## O vacancy close to the Ge(001)/Al2O3 interface, 6.0 Å into the amorphous Al2O3 from interface 1, the upper (001) face of Ge against Al2O3, at a site bonded to 3 Al, Fermi level at the VBM of Ge, against O2 molecules
HSE06 results
remark: one site in one model; includes a wider rearrangement of the stack; not converged with the cell's size; a lower structure may be missing; not checked against measurements
formation energy (charge +2): 1.69 eV